First-principles data

crystal	space group	system	theory	result
zinc-blende boron phosphide	-	Zn-on-B substitution	DD-RSH-CAM	d<sub>NN</sub>(Zn–P) at q = +1 2.15 Å; displacement of Zn from the lattice site in charge state +1 0.06 Å; d<sub>NN</sub>(Zn–P) at q = 0 2.16 Å; displacement of Zn from the lattice site in charge state 0 0.05 Å; d<sub>NN</sub>(Zn–P) at q = -1 2.16 Å; displacement of Zn from the lattice site in charge state -1 0.02 Å
zinc-blende GaP	F-43m	Zn on Ga's site	r2SCAN meta-GGA	d<sub>NN</sub>(Zn–P) at q = -1 2.34 Å; displacement of Zn from the lattice site in charge state -1 0.01 Å